First-principles data

We ran r²SCAN, quasi-harmonic to first order on Cu2MgSiSe4 (#121) and found that its average linear CTE at 300 K (r2SCAN) is 9.0 ×10⁻⁶ K⁻¹, its linear thermal expansivity α averaged from 300 K to 1000 K using the r2SCAN meta-GGA is 9.7 ×10⁻⁶ K⁻¹, its average Grüneisen parameter at 300 K (r2SCAN) is 1.01, its constant-volume thermal pressure coefficient at 300 K from the r2SCAN functional is 1.75 MPa/K, its axial thermal expansivity along a at T = 300 K from r²SCAN is 8.3 ×10⁻⁶ K⁻¹ and its linear thermal expansion coefficient along the b axis at 300 K (r2SCAN) is 8.3 ×10⁻⁶ K⁻¹. When ZrMnFe (#38) is calculated with r²SCAN+DMFT at 600 K with a fixed double counting, the light transmittance τv (metal film, thickness 10 nm, DMFT) is 15 %, the paramagnetic gap from the DMFT optics calculation is 0.0 eV, the conductivity spectral weight from 0 to 0.5 eV in DMFT, normalised to its band-theory value is 90 %, the α_DMFT(λ = 5000 nm) is 27.3 per μm, the reflectivity at 5000 nm (DMFT) is 83 % and the flat-surface solar absorptivity calculated by DMFT is 33.4 %. We ran the Boltzmann equation for a metal (on r²SCAN's electron-phonon coupling, with PBEsol's spin-orbit correction) on Ca2GaSn (Amm2) and found that its r2SCAN electron mean free path at 300 K, including any spin-orbit correction is 10.4 nm, its electron-phonon resistivity ρe-ph at T = 300 K is 38.03 μΩ·cm, its r2SCAN square-wire resistivity ρ (w = 8 nm, T = 300 K, any SOC correction included) is 31.7 μΩ·cm, its Drude momentum relaxation time of electrons at 300 K in r2SCAN, with any spin-orbit coupling correction included is 19.6 fs, its maximum-to-minimum directional resistivity ratio from r2SCAN with any spin-orbit coupling correction is 8.43 and its lowest principal value of ρe-ph at 300 K from r2SCAN with any correction for spin-orbit interaction is 16.55 μΩ·cm. We ran DFT (r2SCAN) on ordered Ga0.5Al0.5N (#26) and found that its mass per unit volume is 4.76 g cm⁻³, its signed distance to the hull of all other phases (positive above) is 3 meV/atom and its E_coh per atom is 5.14 eV/atom. When a (01-12) slab of rhombohedral copper scandium oxide is calculated with DFT (r2SCAN), the E_surf is 0.86 J m⁻². When Sc2TaB6 (#191) is calculated with DFT (r2SCAN), the bulk modulus is 237 GPa. When RaSi2O5 (#15) is calculated with G0W0 with spin-orbit coupling, the computed Eg is 7.63 eV. We ran HSE06, on the structure from r²SCAN, of the electrons alone, at long wavelengths on NiV2Te2O10 (#2) and found that its linear birefringence is 0.277 and its optical refractive index is 2.295. When the (13-41) surface of rhombohedral PbNb2O6 (R3m) is calculated with DFT (r2SCAN) (remark: perhaps lowered by a distortion), the E_surf is 0.85 J m⁻². When CaCu4In (F-43m) is calculated with G₀W₀@r²SCAN, the hot-electron lifetime at 2 eV (G0W0) is 19.4 fs, the inelastic mean free path of electrons at 2 eV from one-shot GW is 9.1 nm, the inelastic mean free path of electrons at 5 eV from one-shot GW is 1.9 nm, the G0W0 quasiparticle lifetime of holes 2 eV below the Fermi level is 10.7 fs and the inelastic mean free path (IMFP) of 2 eV holes from G₀W₀ is 1.3 nm. We ran AMSET without the carriers' screening of phonons (r²SCAN's bands fitted to HSE06's, with spin-orbit coupling) on ordered ZnTe0.5Se0.5 (#160) and found that its hole mobility at 900 K (AMSET) is 21 cm2/V·s, its AMSET-calculated p-type power factor maximized over carrier concentration at 900 K is 8.4 μW/(cm K²), its AMSET thermopower at 900 K for 10¹⁹ cm⁻³ hole doping is 360 μV K⁻¹, its p-type zT_max at 900 K for an assumed κ_lat is 0.50, its AMSET hole mobility along the second-best axis at 900 K is 29 cm2/V·s and its hole POP scattering rate at 900 K (undoped crystal) is 164.5 per ps. When a (0 0 1) slab of KTaS5 (#14) is calculated with DFT (r2SCAN), the E_surf is 0.14 J m⁻². When a (01-15) slab of Sc8N5 (#166) is calculated with DFT (r2SCAN), the E_surf is 1.81 J m⁻². We ran r²SCAN+rVV10 on LaTl2Bi2 (#63) and found that its bulk modulus is 40 GPa. When Li3MgGe (#160) is calculated with r²SCAN+rVV10, the net magnetization is 0.00 μB/atom. When Ag2CdSnS4 (Pmn21) (temperature: 600, bands: hse06, doping: 19) is calculated with Boltzmann transport with scattering in proportion to the density of states (r²SCAN's bands fitted to HSE06's, with spin-orbit coupling), the Seebeck coefficient α at 600 K for 10¹⁹ cm⁻³ electron doping with relaxation time τ ∝ 1/DOS is -126 μV K⁻¹ and the p-type Seebeck coefficient S (10¹⁹ cm⁻³, 600 K, DOS-proportional scattering) is 332 μV K⁻¹. We ran r²SCAN, for the best-conducting or the mean polarisation on LuNi2O4 (#227) and found that its lowest plasmon energy for the most conductive or the average polarisation is 1.13 eV. When a (0 0 1) slab of ZnHPO4·H2O (#2) is calculated with r²SCAN+rVV10, the VBM depth below vacuum is 8.10 eV. When ordered Cd0.8Zn0.2S (#160) is calculated with G₀W₀@r²SCAN (with r²SCAN's spin-orbit coupling added), the computed G0W0+SOC direct band gap is 2.45 eV and the computed offset of the smallest direct gap above the band gap in G0W0 with SOC is 0.00 eV. We ran AMSET without the carriers' screening of phonons (r²SCAN's bands fitted to HSE06's, with spin-orbit coupling) on Ba2GeAs2 (#14) and found that its hole mobility at 900 K (AMSET) is 4 cm2/V·s, its AMSET-calculated p-type power factor maximized over carrier concentration at 900 K is 4.5 μW/(cm K²), its AMSET thermopower at 900 K for 10¹⁹ cm⁻³ hole doping is 445 μV K⁻¹, its p-type zT_max at 900 K for an assumed κ_lat is 0.35, its AMSET hole mobility along the second-best axis at 900 K is 4 cm2/V·s and its hole POP scattering rate at 900 K (undoped crystal) is 319.9 per ps. When Tl2Ni3F8 (C2/m) is calculated with r²SCAN+U, the shear modulus is 13 GPa and the Young modulus is 35 GPa. We ran r²SCAN+rVV10 on BiScTe3 (#160) and found that its r2SCAN phonon thermal conductivity in the a direction at 300 K from Boltzmann transport theory is 3.03 W/m·K, its r2SCAN lattice thermal conductivity κL in the b direction at 300 K from the phonon Boltzmann equation is 3.03 W/m·K, its phonon thermal conductivity along the c axis at 300 K from r2SCAN Boltzmann transport calculations is 0.98 W/m·K, its MFP below which phonons contribute 50% of κ_lat at 300 K (r²SCAN, BTE) is 36.8 nm, its four-phonon contribution to the total scattering rate of heat-carrying phonons at 300 K (BTE, r2SCAN) is 8.0 % and its lattice thermal conductivity along the most conductive direction at 300 K (dispersion-corrected r2SCAN) is 3.0 W/m·K. We ran r²SCAN+U on MgFe3Cr8O16 (#115) (remark: without LO-TO splitting) and found that its highest Γ-point phonon frequency is 681 cm⁻¹. When Ag2ZnSnTe4 (#82) is calculated with DFT (r2SCAN), the E_form is -0.28 eV/atom. We ran r²SCAN+rVV10 on Cs2LiAlCl6 (P-3m1) and found that its computed Eg^dir is 5.51 eV. We ran r²SCAN0 on two-layer pseudowollastonite (monocalcium silicate) (#15) and found that its computed Eg^dir is 7.74 eV, its mass per unit volume is 2.96 g cm⁻³ and its signed distance to the hull of all other phases (positive above) is 17 meV/atom. As measured, it has a density of 2.9 g/cm³ (pseudowollastonite). We ran r²SCAN+rVV10 on a (1 0 0) slab of Nb2Te2Se (#12) and found that its vacuum work function is 4.62 eV. When 4H-zinc(II) sulfide (gap: G0W0, wavelength: 589, thickness: 500) is calculated with an independent-particle absorption spectrum (r²SCAN, shifted to G0W0's gap), the computed optical absorption edge minus bandgap is 0.03 eV, the RI at 589 nm is 2.32 and the Δn at 589 nm is 0.009. As measured, ZnS (wurtzite, P63mc) has a size of the birefringence of 0.004 (single crystal, at 1400 nm). As measured, ZnS (zincblende, F-43m) has a refractive index of 2.4 (300 K). When ThRe2SiC (Cmcm) is calculated with DFT (r2SCAN), the net magnetization is 0.00 μB/atom. When K2GeTe4 (P21/c) is calculated with an optimally tuned hybrid (PBE-based, with a spin-orbit correction), the excess of the minimum direct energy gap over Eg as predicted by the optimally tuned hybrid is 0.06 eV. We ran DFT (r2SCAN) on Mg3Ga (#221) and found that its net magnetization is 0.00 μB/atom. We ran r²SCAN+U on Ga2V4O11 (#2) and found that its shear modulus is 97 GPa and its Young modulus is 253 GPa.